r²SCAN+rVV10 gives a ferroelectric Pca2_1 ZrO2(111) film sandwiched between Ru(0001) electrodes under short-circuit conditions (6 cation planes thick, hcp Ru strained to fit the film, abrupt single-domain model, polarization counted from cubic fluorite, with 1/2 N added for each outermost cation at its top interface, polarized away from the top interface, at the interface that the polarization points toward) (remark: not checked against measurements) a number of contacts per unit area between film O and electrode Ru atoms of 6.6 per nm², a minimum d(O–Ru) across the interface (film O, electrode Ru) of 2.03 Å, a mean interfacial bond length between film O and electrode Ru of 2.08 Å, a number of contacts per unit area between film Zr and electrode Ru atoms of 30.6 per nm², a minimum d(Zr–Ru) across the interface (film Zr, electrode Ru) of 2.97 Å and a mean interfacial bond length between film Zr and electrode Ru of 3.37 Å.